crystal; symmetry; case; method; remark; result; lab value
VSnS4; P2/m; -; optB88-vdW; -; calculated band-gap energy 0.00 eV; -
khatyrkite (Al2Cu); -; neutral V_Al, in the aluminum-rich limit, using a cell of 24 atoms; DFT-LDA; doubtful: it includes the strain energy of another functional's geometry; E_form 1.52 eV; -
Ti; P6/mmm; (11-20) surface, 9.0 Å film; DFT (PBEsol); -; E_vac − EF 4.47 eV; Ti (P63/mmc): work function 4.1 eV (photoelectric)
BN; P-6m2; two-dimensional crystal, number of layers: 1; DFT-LDA; -; energy of cleavage 0.16 J m-2; -
FeNiB2; Pmn21; (100) surface, 9.2 Å film; BLYP; doubtful: it includes the strain energy of another functional's geometry; surface energy σ 2.06 J m-2; -
BaSr4O5; Immm; neutral V_O (site 2 of 3), supercell size: 30 atoms, reference: pure elements; PBEsol+D3(BJ); doubtful: it includes the strain energy of another functional's geometry; E_form 7.14 eV; -
YRu3Al2; P6/mmm; Sb_Al, 1 of 12 replaced; DFT (PBEsol); -; substitution energy 0.45 eV; -
CoAl; R-3m; -; DFT (PBEsol); -; "lattice parameter a 2.684 Å; c lattice constant 11.56 Å; ρ_calc 5.933 g/cm³; average nearest-neighbor distance 2.473 Å; minimum nearest-neighbour distance 2.473 Å"; CoAl (B2, Pm-3m): density 6.14 g/cm³ (from lattice parameters)
Zn4S3Se; P3m1; (11-20) surface, 3.8 Å film; DFT (PBEsol); -; electron affinity χ 3.17 eV; -
CsAgF3; I4/mcm; Ba substituting for Cs, 1 in 6; DFT (r2SCAN); -; substitution energy -4.22 eV; -
HfTiO4; P2/c; (001) slab, 7.6 Å thick; PBEsol0; -; ionization potential 7.99 eV; -
CoCuSn; P63/mmc; -; SevenNet-0 (machine-learned potential); -; average volume per atom 14.8 Å³/atom; -
BeZn3S3Se; P3m1; (11-20) slab, 3.7 Å thick; DFT (PBEsol); -; surface energy σ 0.34 J m-2; -
Ga2TeSe; Cm; two-dimensional crystal, number of layers: 1; PBE+D3(BJ); doubtful; electron affinity χ 3.74 eV; -
Sc2AlN3; I4/mmm; (001) slab, 6.5 Å thick; PW91; doubtful: it includes the strain energy of another functional's geometry; surface energy σ 0.93 J m-2; -
SnGe3; P3m1; -; DFT-LDA; -; mean density of states in a window of roughly ±0.4 eV centred on EF 0.116 states/eV per atom; -